Ca$_{3}$ZnCoO$_{6}$ (calcium zinc cobalt oxide) (C2/c, no. 15) by r2SCAN+U => highest phonon frequency 651 cm-1, highest longitudinal phonon frequency at gamma 650 cm-1, mean phonon frequency 329 cm-1, Debye temperature of the mean phonon frequency 630 K, widest phonon gap 0 cm-1, zero point energy 61.1 meV/atom
RuTe$_{2}$O$_{6}$ (P2$_{1}$/c, no. 14) by DFT-r2SCAN => highest phonon frequency 746 cm-1, mean phonon frequency 360 cm-1, Debye temperature of the mean phonon frequency 691 K, widest phonon gap 88 cm-1, zero point energy 67.0 meV/atom, isochoric specific heat at 298 K 0.374 J/(g K)
Ga$_{5}$P$_{3}$Te$_{2}$S (Pmm2, no. 25) by DFT-r2SCAN => highest phonon frequency 392 cm-1, highest longitudinal phonon frequency at gamma 392 cm-1, mean phonon frequency 204 cm-1, Debye temperature of the mean phonon frequency 392 K, widest phonon gap 70 cm-1, zero point energy 38.0 meV/atom
Ag$_{2}$SrSiSe$_{3}$S (P1, no. 1) by r2SCAN+rVV10 => highest phonon frequency 519 cm-1, highest longitudinal phonon frequency at gamma 519 cm-1, mean phonon frequency 158 cm-1, Debye temperature of the mean phonon frequency 303 K, widest phonon gap 127 cm-1, zero point energy 29.4 meV/atom
Hf5Si3 (P63/mcm) by DFT-r2SCAN => highest phonon frequency 378 cm-1, mean phonon frequency 194 cm-1, Debye temperature of the mean phonon frequency 373 K, widest phonon gap 54 cm-1, zero point energy 36.1 meV/atom, isochoric specific heat at 298 K 0.187 J/(g K)
C12H10MnN4O10 (C2/c) by r2SCAN+rVV10 => highest phonon frequency 3195 cm-1, highest longitudinal phonon frequency at gamma 3195 cm-1, mean phonon frequency 945 cm-1, Debye temperature of the mean phonon frequency 1812 K, widest phonon gap 399 cm-1, zero point energy 175.7 meV/atom
Ca$_{2}$Pt$_{3}$O$_{8}$ (calcium platinum oxide) (C2/m, no. 12) by DFT-r2SCAN => highest phonon frequency 667 cm-1, highest longitudinal phonon frequency at gamma 665 cm-1, mean phonon frequency 375 cm-1, Debye temperature of the mean phonon frequency 720 K, widest phonon gap 48 cm-1, zero point energy 69.8 meV/atom
Mo2TeSe3 (P-6m2) by r2SCAN+rVV10 => highest phonon frequency 349 cm-1, mean phonon frequency 191 cm-1, Debye temperature of the mean phonon frequency 367 K, widest phonon gap 10 cm-1, zero point energy 35.6 meV/atom, isochoric specific heat at 298 K 0.248 J/(g K)
B2SeS2 (I41md) by DFT-r2SCAN => highest phonon frequency 828 cm-1, highest longitudinal phonon frequency at gamma 828 cm-1, mean phonon frequency 404 cm-1, Debye temperature of the mean phonon frequency 775 K, widest phonon gap 33 cm-1, zero point energy 75.1 meV/atom
intermetallic Cu$_{4}$Al (P2$_{1}$3, no. 198) by DFT-r2SCAN => highest phonon frequency 375 cm-1, mean phonon frequency 187 cm-1, Debye temperature of the mean phonon frequency 358 K, widest phonon gap 73 cm-1, zero point energy 34.7 meV/atom, isochoric specific heat at 298 K 0.410 J/(g K)
Rb$_{4}$ZnSb$_{2}$ (rubidium zinc antimonide) (R$\bar{3}$m, no. 166) by r2SCAN+rVV10 => highest phonon frequency 294 cm-1, highest longitudinal phonon frequency at gamma 294 cm-1, mean phonon frequency 77 cm-1, Debye temperature of the mean phonon frequency 148 K, widest phonon gap 126 cm-1, zero point energy 14.3 meV/atom
Zr5Pb3O (P63/mcm) by DFT-r2SCAN => highest phonon frequency 336 cm-1, mean phonon frequency 146 cm-1, Debye temperature of the mean phonon frequency 281 K, widest phonon gap 0 cm-1, zero point energy 27.2 meV/atom, isochoric specific heat at 298 K 0.196 J/(g K)
ZrCl$_{3}$ (zirconium chloride) (C2/m, no. 12) by r2SCAN+rVV10 => highest phonon frequency 368 cm-1, highest longitudinal phonon frequency at gamma 366 cm-1, mean phonon frequency 186 cm-1, Debye temperature of the mean phonon frequency 357 K, widest phonon gap 19 cm-1, zero point energy 34.6 meV/atom
Ga$_{2}$SiSe (I$\bar{4}$2d, no. 122) by DFT-r2SCAN => highest phonon frequency 417 cm-1, highest longitudinal phonon frequency at gamma 417 cm-1, mean phonon frequency 198 cm-1, Debye temperature of the mean phonon frequency 380 K, widest phonon gap 108 cm-1, zero point energy 36.8 meV/atom
AgLi$_{2}$SbS$_{4}$ (I$\bar{4}$, no. 82) by DFT-r2SCAN => highest phonon frequency 405 cm-1, highest longitudinal phonon frequency at gamma 405 cm-1, mean phonon frequency 219 cm-1, Debye temperature of the mean phonon frequency 420 K, widest phonon gap 54 cm-1, zero point energy 40.7 meV/atom
double perovskite OsPr$_{2}$LiO$_{6}$ by DFT-r2SCAN => highest phonon frequency 707 cm-1, mean phonon frequency 331 cm-1, Debye temperature of the mean phonon frequency 634 K, widest phonon gap 22 cm-1, zero point energy 61.5 meV/atom, isochoric specific heat at 298 K 0.343 J/(g K)
intermetallic PrPtAl (Pnma, no. 62) by DFT-r2SCAN => highest phonon frequency 273 cm-1, mean phonon frequency 143 cm-1, Debye temperature of the mean phonon frequency 275 K, widest phonon gap 88 cm-1, zero point energy 26.7 meV/atom, isochoric specific heat at 298 K 0.196 J/(g K)
Cs$_{3}$SbS$_{3}$ (P2$_{1}$3, no. 198) by r2SCAN+rVV10 => highest phonon frequency 342 cm-1, highest longitudinal phonon frequency at gamma 342 cm-1, mean phonon frequency 119 cm-1, Debye temperature of the mean phonon frequency 229 K, widest phonon gap 94 cm-1, zero point energy 22.2 meV/atom
Ag(NO3)2 (silver(II) nitrate) (P21/c) by r2SCAN+rVV10 (remark: may be too low, without LO-TO splitting) => highest phonon frequency 1526 cm-1
CuMgRhF$_{6}$ (copper magnesium rhodium fluoride) (P4$_{2}$nm, no. 102) by DFT-r2SCAN => highest phonon frequency 534 cm-1, mean phonon frequency 271 cm-1, Debye temperature of the mean phonon frequency 519 K, widest phonon gap 0 cm-1, zero point energy 50.3 meV/atom, isochoric specific heat at 298 K 0.627 J/(g K)
ScCrV2O6 (P1) by r2SCAN+U => highest phonon frequency 697 cm-1, highest longitudinal phonon frequency at gamma 690 cm-1, mean phonon frequency 389 cm-1, Debye temperature of the mean phonon frequency 746 K, widest phonon gap 0 cm-1, zero point energy 72.3 meV/atom
Ca$_{5}$Sb$_{3}$ (calcium antimonide) (P6$_{3}$/mcm, no. 193) by r2SCAN+rVV10 (remark: may be too low, without LO-TO splitting) => highest phonon frequency 249 cm-1
Rh2O3 (R-3c) by DFT-r2SCAN => highest phonon frequency 642 cm-1, highest longitudinal phonon frequency at gamma 642 cm-1, mean phonon frequency 413 cm-1, Debye temperature of the mean phonon frequency 792 K, widest phonon gap 96 cm-1, zero point energy 76.8 meV/atom
LaBS$_{3}$ (Pna2$_{1}$, no. 33) by DFT-r2SCAN => highest phonon frequency 887 cm-1, highest longitudinal phonon frequency at gamma 887 cm-1, mean phonon frequency 292 cm-1, Debye temperature of the mean phonon frequency 561 K, widest phonon gap 348 cm-1, zero point energy 54.4 meV/atom